Simulation summary

Q: What does PBEsol give for O8 Si3 Sn1 (No. 1) (remark: doubtful: the cell and its end members may not have kept one structure)?
A: The mixing energy relative to SnO₂ and SiO₂ in the I-4 structure is 13.49 meV per atom.